VPt8(110) surface (#139), 5.9 Å film by HSEsol (remark: doubtful: it includes the strain energy of another functional's geometry) → surface energy 2.10 J/m2
MgTi5N6(010) surface (#12), 13.4 Å film by DFT-PBEsol → surface energy 3.34 J/m2
Ti4C2O(001) surface (#12), 13.9 Å film by DFT-PBEsol → surface energy 2.40 J/m2
Tl4ZrTe4(110) surface (#12), 8.1 Å film by MACE-MPA-0 (machine-learned potential) → surface energy 0.20 J/m2
YbPtGe (Pnma), (010) surface, 8.7 Å film by r2SCAN+D3(BJ)-ATM → surface energy 1.51 J/m2
PtNiCu3(110) surface (#44), 4.2 Å film by EAM (force field) → surface energy 1.96 J/m2
LaFe2PN(100) surface (#63), 7.5 Å film by SevenNet-l3i5 (machine-learned potential) → surface energy 1.18 J/m2
BeTl2GeTe4(001) surface (#121), 16.4 Å film by PET-OMat-S (machine-learned potential) → surface energy 0.39 J/m2
La3FeGa3Ge2 (P-62m), (10-10) surface, 18.5 Å film by N12 (remark: doubtful: it includes the strain energy of another functional's geometry) → surface energy 0.95 J/m2
In5NP3As (R3m), (11-20) surface, 4.1 Å film by PET-OMat-S (machine-learned potential) → surface energy 0.36 J/m2
Ta2AuAl(100) surface (#139), 5.8 Å film by r2SCAN+SOC (remark: doubtful: it includes the strain energy of another functional's geometry) → surface energy 2.42 J/m2
RbCaCl3(11-20) surface (#161), 7.5 Å film by DFT-HSE06 → surface energy 0.22 J/m2
Mg2ZnO3 (P4/nmm), (001) surface, 12.7 Å film by DFT-PBEsol → surface energy 0.75 J/m2
Hf5CN4(110) surface (#139), 9.0 Å film by N12 (remark: doubtful: it includes the strain energy of another functional's geometry) → surface energy 1.69 J/m2
Hf6GaBi2(10-10) surface (#189), 19.7 Å film by HSE12s (remark: doubtful: it includes the strain energy of another functional's geometry) → surface energy 1.51 J/m2
Ba2LaO3(001) surface (#71), 11.5 Å film by DFT-HSE06 (remark: doubtful: it includes the strain energy of another functional's geometry) → surface energy 0.33 J/m2